DFT results

formula & space group & case & functional & remark & result \\
\hline
wurtzite GaN & - & complex of a Be-on-Ga substitution and a Zn-on-Ga substitution, spin magnetic moments of 1 and 0 μB in charge states -1 and -2, respectively & DD-r²SCAN & the pair isn't bound at some charges; such values missed their lab check & luminescence band width at 0 K for capture of an electron by the defect with charge -1 0.47 eV; emission linewidth at 0 K for hole capture by the -2 charge state 0.32 eV \\
a-GaZnO (Ga:Zn = 1:5) & - & Ga atom (bonded to 4 O; 3.61 Å from the defect) at an O vacancy (charge +2; the missing O was bonded to 4 Zn; nearest metals Zn at 1.6 Å, Zn at 1.9 Å, Zn at 2.2 Å, Zn at 2.5 Å and Zn at 3.1 Å) & DFT (r2SCAN) & not checked against measurements; a learned potential made the glass; includes a lasting rearrangement of the glass; without the cell's charged background, about 0.2 eV higher per unit of positive charge; with the core hole its sign may differ & ΔEB(Ga 1s, initial state) with respect to the pristine-film Ga average -0.39 eV; initial-state chemical shift of the Ga 1s XPS binding energy from the same atom's defect-free value -0.28 eV \\
clean Pd(111) & - & C atom (in CH3In; bonded to 3 H and In) of reacted InMe3 (split into CH3In (on Pd) and 2 × CH3 (on Pd)), adsorbate coverage of 0.95 per nm² & r²SCAN+rVV10 & other products may be lower & bonded C–H distance 1.09 Å; bonded C–In distance 2.15 Å; height above the topmost non-hydrogen atom of the adsorbate-free surface 4.2 Å \\
amorphous Ga-Zn oxide (Ga:Zn = 5:1) & - & O atom (bonded to 1 Ga and 2 Zn; to 2 Ga and 2 Zn without the defect; 2.65 Å from the defect) at an O vacancy (charge +2; the missing O was bonded to 3 Ga and 1 Zn; nearest metals Ga at 1.9 Å, Ga at 2.3 Å, Zn at 2.5 Å, Ga at 2.8 Å and Ga at 3.0 Å) & HSE06 on r²SCAN geometries & such values missed their lab check; a learned potential made the glass; includes a lasting rearrangement of the glass & ¹⁷O quadrupolar coupling constant C_Q 5.55 MHz \\
monoclinic ZnGaInO₄ & P2/m & complex of a W-on-In substitution and a F interstitial, Ga and Zn ordered in rows, charge +1, spin 1/2, on the In site with 6 O at a mean 2.19 Å, about Cs symmetry, nucleus: W with 6 O at 1.74 to 2.08 Å, part of the defect and with the most spin & hybrid DFT (HSE06) & sensitive to the k-mesh & net spin within the atom's Voronoi cell 0.770 electrons; atomic s spin population ρs (PAW sphere) 0.057 electrons; p-orbital spin population in the atom's PAW sphere 0.002 electrons; d-projected spin magnetization within the atom's PAW sphere 0.750 electrons; Nf↑ − Nf↓ in the atom's PAW sphere 0.001 electrons \\
Br-modified Al(110) (4.4 Br nm⁻² added to the bare surface) & - & recoil ejection of AlBr from the surface, single 3.15 eV recoil event, entire AlBr fragment knocked perpendicularly away from the surface, initially held by 7 Al–Al bonds with its Al atom 2.31 Å lower than the highest atom, lateral cell area 0.90 nm², 0 K & r²SCAN molecular dynamics & - & max atomic displacement (slab atoms, at the time of AlBr escape) 0.50 Å \\
Pca2₁ Hf₀.₅Zr₀.₅O₂ with Ca on 3.12% and W on 3.12% of the cation sites & - & unstressed, one Hf₁₅Zr₁₅CaWO₆₄ special quasi-random structure, single-domain, long axis labelled 1, positive 3 along the polarization relative to the fluorite parent phase & r²SCAN+rVV10 & not checked against measurements & piezo coefficient d33 -2.4 pm/V; piezo coefficient d31 -4.0 pm/V; piezo coefficient d32 -2.2 pm/V; piezo coefficient d15 -3.3 pm/V; piezo coefficient d24 7.6 pm/V; substrate-clamped piezoelectric response d33,f along c -4.29 pm/V \\
hexagonal MoC & P6̄m2 & vacancy-mediated Ti diffusion, substitutional on the Mo site, paired with V_Mo & DFT (r2SCAN) & this method missed its lab check & activation energy for diffusion with a frozen-in vacancy concentration 2.69 eV \\
trigonal Al₃Ni₂ & P3̄m1 & V_Ni migration, host-atom diffusion & PBEsol on r²SCAN geometries & not checked against measurements; the whole cell distorts, so it may depend on the cell's size; activation energies built on it missed their lab check & migration energy in the (001) plane 2.45 eV; upper bound on the 3D migration barrier 2.68 eV \\
a-CaMgSi₂O₆ & - & reaction Si-O + NH3 → Si-NH2 + H-O of one molecule with one Si-O bond, at one 1.65 Å bond picked for a low product, with the attacked Si bonded to 4 O, and the leaving O to 1 Si and 2 Mg at angles of 113° and 125° to the bond, in the product & r²SCAN+rVV10 & a learned potential made the glass; other bonds change too & q_Bader(attacked Si) 3.20 e; Bader charge on the leaving O atom -1.44 e; partial charge (Bader) on the molecule's N -1.68 e; QTAIM charge of the transferred H atom 0.61 e \\
reaction Si(OH)₃-OTi(OH)₃ + HF₂⁻ (aqueous Si–O cleavage, Ti silicate cluster model) & - & 3 additional explicit H₂O, etchant at 1 mol L⁻¹, associative reaction path & ωB97M-V/C-PCM//B3LYP-D4 & this method missed its lab check; includes the metal's uptake of water; the metal may hold too few waters; forms with a further bridge, which can be much lower, were left out & ΔG(separated reactants → reactant complex) at 25 °C -16.3 kJ mol⁻¹; ΔG_TS1 relative to the sum of the isolated reactants (Si–F bond making, T = 25 °C) 19.1 kJ mol⁻¹; G(adduct intermediate) − G(separated reactants) at 25 °C -10.9 kJ mol⁻¹; Gibbs free energy of TS2 (Si–O bond cleavage) relative to the separated reactants at 25 °C 16.1 kJ mol⁻¹; Gibbs free energy change from the separated reactants to the product complex at 25 °C -1.7 kJ mol⁻¹ \\
gaseous SePhCl & - & name: chloro(phenyl)selenium & ωB97M-V//ωB97X-D3(BJ) & not checked against measurements; spin-contaminated & first VDE of the corresponding monoanion 3.17 eV \\
RuTi & Pm-3m & (111) surface, 15.9 Å slab, relaxed in the 1×1 cell, cut between atomic planes 0.89 Å apart, with Ti outermost on one side and Ru on the other & DFT (r2SCAN) & r2SCAN probably overstates the clean faces' magnetism & electron work function (on the side cut with Ti outermost) 3.40 eV; electron work function (on the side cut with Ru outermost) 4.20 eV \\
fluorinated α-Al₂O₃(0001) with 5.1 terminal and 5.1 bridging F per nm² & - & etch step *AlF2 + HCl(g) → *AlF2-Cl + H (on 1 O) (HCl splitting its H-Cl bond), simulation box with 1.37 nm² in-plane area & HSE06-D3(BJ)//r²SCAN+rVV10 & not checked against measurements & ΔE‡ relative to the adsorbed reactants 0.73 eV; transition-state energy relative to the separated reactants 0.34 eV; reverse barrier 0.68 eV; overall reaction barrier, taken as the greatest climb from any state to one after it 0.73 eV \\
HfO₂ & - & O recoil, m-phase (baddeleyite), a < b < c, β = 99°, 4 hafnium neighbours, supercell of 192 atoms at 0 K, launched ~3° off one bond's line, facing away from that neighbour, 43° from pointing at a bonded neighbour, angle to c 129°, closest approach of the path line 0.9 Å to the O atom 3.7 Å ahead, single 35.7 eV recoil event & r²SCAN molecular dynamics & - & time of maximum potential energy 34.0 fs; PKA displacement at the potential energy maximum 5.27 Å; minimum Hf–Hf distance reached in the cell 2.83 Å; minimum Hf–O distance reached in the cell 1.41 Å; minimum O–O distance reached in the cell 1.17 Å \\
bare A face of GaAs(111) reconstructed with 2×2 periodicity & - & reaction GaCl(g) → GaCl* (adsorption of a growth species), slab model with a 1.66 nm² lateral cell & HSE06-D3(BJ)//r²SCAN+rVV10 & not checked against measurements & Ead (< 0 for a bound adsorbate) -0.02 eV \\
β-Si₃N₄ & P6₃/m & Re-on-Si substitution, charge 0, spin 1/2, about Cs symmetry, nucleus: Si with 4 N at 1.72 to 1.73 Å, 5.28 Å from the atom with the most spin, mean of 2 alike & DD-PBE0 on HSE06 geometries & the isotropic part lacks core polarization & isotropic ²⁹Si hyperfine parameter A_iso -2.50 MHz; axial spin-dipolar term b of the ²⁹Si A-tensor (A∥ = a_iso + 2b) -0.29 MHz \\
isolated Ge atom adsorbed on the basal plane of single-layer 1T-SnS₂ & - & - & transition-state theory on r²SCAN+rVV10 & this method missed its lab check on barriers; may depend on the cell and k-mesh & single-path hopping rate in the most favourable direction at 25 °C 2.5e+07 s⁻¹; single-path hopping rate in the most favourable direction at 100 °C 2.7e+08 s⁻¹; single-path hopping rate in the most favourable direction at 250 °C 4.2e+09 s⁻¹; single-path hopping rate in the most favourable direction at 400 °C 1.9e+10 s⁻¹ \\
oxygen at an interstitial site near the junction of orthorhombic-phase Hf₀.₅Zr₀.₅O₂(100) and amorphous SiO₂ & - & 1.2 Å inward from interface 1 in amorphous SiO₂, bonded to 1 O + 1 Si at q = +2 and to 1 Hf + 1 Si at q = -2 & TASK & one site in one model; a metastable level in HSE06; the same calculation in HSE06 missed its lab check & Et − EV (0/-1, o-Hf₀.₅Zr₀.₅O₂) 1.83 eV \\
the reaction Cu(cod)* → Cu* + cod* on Al/Cu-terminated η2-CuAl(001) (axes b < c < a) & - & cod: 1,5-cyclooctadiene & rev-vdW-DF2 & this method puts whole depositions too far uphill & ΔE of reaction with adsorbates at infinite separation 0.15 eV \\
reaction Sc(acac)3* → Sc(CH3C(O)CHC(CH2)O)(acac)2* + H* on Al/Sc-terminated Al3Sc(111) precovered with 2.5 CH3CH(CH2)CH3 per nm² & - & 2.03 nm² cell, acac: acetylacetonate & rev-vdW-DF2 & - & stretched C-H bond length in the TS geometry (bond breaking) 1.65 Å; magnitude of the TS imaginary frequency with the slab atoms held fixed 1092 cm-1; transition-state net Bader charge of the adsorbate -3.48 e; zero-point energy correction to the forward activation energy -0.18 eV \\
cubic ordered Ga₀.₈₇₅Al₀.₁₂₅As & F4̄3m & Ru-on-Ga substitution, chemically ordered alloy, 4a site, 4 As neighbors, mean bond length 2.46 Å & DFT (r2SCAN) & - & nearest-neighbour Ru–As distance, charge state +1 2.38 Å; distance of the Ru atom from the lattice site, charge +1 0.05 Å; nearest-neighbour Ru–As distance, charge state 0 2.38 Å; distance of the Ru atom from the lattice site, charge 0 0.03 Å; nearest-neighbour Ru–As distance, charge state -1 2.36 Å; distance of the Ru atom from the lattice site, charge -1 0.15 Å \\
product complex of the gas-phase ligand exchange WH2Cp2 + BCl3 → WHCp2Cl + BHCl2 & - & multiplicity: singlet & ωB97X-D3(BJ) & - & interatomic distance R(W-H) for the bond cleaved during the reaction 4.74 Å; W-H MBO (bond broken on reaction) 0.00; interatomic distance R(B-Cl) for the bond cleaved during the reaction 2.00 Å; B-Cl MBO (bond broken on reaction) 0.74; d(W–Cl) for the bond formed by the reaction 2.48 Å; Mayer bond order of the W–Cl bond formed in the reaction 0.58 \\
Cr-substituted wurtzite GaN (16.7% cation-site substitution) & - & unstressed, disorder represented by a single Ga₄₀Cr₈N₄₈ quasirandom cell & r²SCAN+rVV10 & - & average volume per cation 22.73 Å3; unit-cell c/a ratio 1.611; average internal cell parameter u, in units of c 0.3793; total magnetic moment of the cell (spin only, ferromagnetic initialization) 24 μB \\
4H-SiC & - & complex of a C-on-Si antisite and a vanadium-on-Si substitution, 4H polytype, charge +1, on the Si site with 4 C at 1.88 to 1.89 Å and the Si site with 4 C at 1.89 to 1.90 Å, atom: V with 4 C at 1.91 to 1.97 Å, part of the defect & r²SCAN ΔSCF & such values missed their lab check, which had only other elements & V 2p shift, initial-state part, referenced to the vanadium (V, not a vacancy) on Si site defect in charge state +1 -0.05 eV \\
reaction SiH2I2* → SiH2I* + I* on Si-terminated PtSi(011) (axes b < a < c) precovered with 4.4 PF3 per nm² & - & slab area 1.58 × 10⁻¹⁴ cm² per cell & r²SCAN+rVV10//rev-vdW-DF2 & not checked against measurements; the layer rearranges into a lower form than its reference; an adsorbed state may be short-lived; the surface itself rearranges; the layer rearranges into a higher form than its reference, and a lower one may exist; the layer has a lower arrangement that the search missed; the search may have missed a lower arrangement of the layer & ΔE of reaction with adsorbates at infinite separation -0.73 eV \\
hexagonal TaB₂ & P6/mmm & Ru-on-B substitution & DFT (r2SCAN) & not checked against measurements; the ideal crystal is unstable in this method & solution energy of Ru relative to bulk Ru and bulk B 2.09 eV \\
rock-salt MgO & - & Ge-on-Mg substitution, spin magnetic moments of 1 and 0 μB in charge states +1 and 0, respectively & hybrid DFT (HSE06) & one charge is never the lowest (negative U); such energies were too low in their lab check & vertical PL energy, conduction band electron captured by the defect at q = +1 1.23 eV; optical ionization energy (vertical) for electron detrapping from charge 0 4.37 eV; vertical emission energy for radiative capture of a hole by the defect in charge state 0 2.17 eV; vertical photoionization energy for hole emission from charge state +1 5.31 eV \\
cubic Y₂O₃ & Ia3̄ & complex of a N-on-O substitution and a N-on-O substitution, charge +3, spin 1/2, about C1 symmetry, nucleus: Y with 5 O at 2.15 to 2.31 Å and 1 N at 2.62 Å, 3.35 Å from the atom with the most spin & PBEsol on HSE06 geometries & the isotropic part lacks core polarization & A_iso(⁸⁹Y) -9.88 MHz; anisotropic ⁸⁹Y hyperfine parameter b (A∥ = a + 2b) -1.89 MHz \\
amorphous In-Ga oxide (In:Ga = 3:1) & - & O atom (bonded to 4 In at 2.07 to 2.35 Å), defect-free, quenched sample 7 & HSE06 on r²SCAN geometries & such values missed their lab check; a learned potential made the glass & ¹⁷O quadrupolar coupling constant C_Q 2.08 MHz \\
cubic Cu & Fm3̄m & vacancy-mediated Sc diffusion, substitutional on the Cu site, paired with V_Cu & DFT (r2SCAN) & - & Bader charge of Sc in the lowest-energy configuration 1.55 e; magnetic moment of Sc in the lowest-energy state 0 μB; ground-state relaxation volume 5.0 Å3; shortest Sc–Cu interatomic distance in the most stable configuration 2.55 Å \\
rhombohedral Bi₂Te₃ & R3̄m & Pd-on-Bi substitution & DD-RSH-CAM & spin-orbit coupling matters here, and is left out; less sure for a partly filled d or f shell; a charge may not be stable; this method missed its lab check & E(2-/3-) - E_VBM 0.57 eV; E_CBM - E(2-/3-) 0.12 eV \\